Crystal  Space group  System  Method  IP [eV]
La2Hf2O5Se2  I4/mmm  (1 0 1) slab, d_slab = 12.0 Å  r2SCAN  4.10
Ga5PAs4  I-4m2  (1 0 0) slab, d_slab = 7.9 Å  HSE12s  5.52